Calculated properties

formula, system, theory, remark, result
polar orthorhombic (Pca21) HfO2 with Al on 12.5% of the cation sites and Mo on 6.25% of the cation sites, "stress-free, one quasi-random Hf26Al4Mo2O64 cell, uniform polarization reversal with the polar and spacer layers swapping roles", LDA, not checked against measurements, total energy change on polarization reversal with the dopant configuration frozen -15.5 meV per formula unit; spontaneous polarization Ps (half the switched charge along c) 44.3 μC/cm²
polar orthorhombic (Pca21) ZrO2 with Zn on 3.12% of the cation sites and Mo on 3.12% of the cation sites, "stress-free, one quasi-random Zr30ZnMoO64 cell, uniform polarization reversal with the polar and spacer layers swapping roles", GGA-PBEsol, not checked against measurements, total energy change on polarization reversal with the dopant configuration frozen -0.9 meV per formula unit; spontaneous polarization Ps (half the switched charge along c) 52.9 μC/cm²
wurtzite-type GaN with zinc substituted on 37.5% and molybdenum on 12.5% of the cation sites, "fully relaxed, one Ga24Zn18Mo6N48 SQS, uniform switching through the layered hexagonal (P6_3/mmc) structure", GGA-PBEsol, "not checked against measurements; a structure wasn't relaxed in its final electronic state; a structure has almost no gap, so the k-mesh may be too coarse; an electronic state is unsure", total energy change on polarization reversal with the dopant configuration frozen 10.5 meV per formula unit
polar orthorhombic (Pca21) ZrO2 with S on 1.56% of the anion sites, "stress-free Zr32O63S supercell, uniform ferroelectric switching through the tetragonal phase", LDA, not checked against measurements, total energy change on polarization reversal with the dopant configuration frozen 0.1 meV per formula unit; spontaneous polarization Ps (half the switched charge along c) 58.9 μC/cm²
polar o-Hf0.25Zr0.75O2 with 3.12% of the cations replaced by Si, "σ = 0, one Zr24Hf7SiO64 SQS supercell, coherent polarization reversal with polar/spacer layer exchange", r2SCAN+rVV10, not checked against measurements, total energy change on polarization reversal with the dopant configuration frozen 0.9 meV per formula unit; spontaneous polarization Ps (half the switched charge along c) 47.9 μC/cm²
polar orthorhombic (Pca21) ZrO2 with Sc on 3.12% of the cation sites and Cl on 1.56% of the anion sites, "σ = 0, one Zr31ScO63Cl SQS supercell, coherent polarization reversal with polar/spacer layer exchange", r2SCAN+rVV10, not checked against measurements, total energy change on polarization reversal with the dopant configuration frozen 30.9 meV per formula unit; spontaneous polarization Ps (half the switched charge along c) 50.4 μC/cm²
polar orthorhombic (Pca21) HfO2 with La on 6.25% of the cation sites and compensating vacancies on 1.56% of the O sites, "(111) film at +2% biaxial strain, one quasi-random Hf30La2O63 cell, uniform polarization reversal with the polar and spacer layers swapping roles", r²SCAN, not checked against measurements, total energy change on polarization reversal with the dopant configuration frozen 11.3 meV per formula unit; spontaneous polarization Ps (half the switched charge along c) 37.2 μC/cm²
"Pca2₁ ZrO2 with 12.5% Gd on cation sites, compensated by vacancies on 3.12% of O sites", "(001) film, +2% biaxial strain, Zr28Gd4O62 SQS cell, homogeneous polarization switching with polar and spacer layers interchanged", r²SCAN, not checked against measurements; a more distorted form of the stress-free polar phase is lower, total energy change on polarization reversal with the dopant configuration frozen 16.2 meV per formula unit; spontaneous polarization Ps (half the switched charge along c) 34.8 μC/cm²
polar orthorhombic (Pca21) ZrO2 with Sc on 6.25% of the cation sites and W on 3.12% of the cation sites, "σ = 0, one Zr29Sc2WO64 SQS supercell, coherent polarization reversal with polar/spacer layer exchange", r²SCAN, not checked against measurements, total energy change on polarization reversal with the dopant configuration frozen 1.7 meV per formula unit; spontaneous polarization Ps (half the switched charge along c) 50.7 μC/cm²
polar orthorhombic (Pca21) Hf0.5Zr0.5O2 with Ca on 3.12% of the cation sites and Ta on 6.25% of the cation sites, "σ = 0, one Zr15Hf14Ta2CaO64 SQS supercell, coherent polarization reversal with polar/spacer layer exchange", r²SCAN, not checked against measurements, total energy change on polarization reversal with the dopant configuration frozen 0.4 meV per formula unit; spontaneous polarization Ps (half the switched charge along c) 52.0 μC/cm²
polar orthorhombic (Pca21) ZrO2 with Mg on 6.25% of the cation sites and W on 6.25% of the cation sites, "stress-free, one quasi-random Zr28Mg2W2O64 cell, uniform polarization reversal with the polar and spacer layers swapping roles", r²SCAN, not checked against measurements, total energy change on polarization reversal with the dopant configuration frozen 4.7 meV per formula unit; spontaneous polarization Ps (half the switched charge along c) 49.2 μC/cm²
Hf0.5Zr0.5O2 in the polar orthorhombic Pca2_1 structure with N substituted on 1.56% and F on 1.56% of the anion sites, "σ = 0, one Hf16Zr16O62NF SQS supercell, coherent polarization reversal with polar/spacer layer exchange", r²SCAN, not checked against measurements, total energy change on polarization reversal with the dopant configuration frozen 24.9 meV per formula unit; spontaneous polarization Ps (half the switched charge along c) 50.9 μC/cm²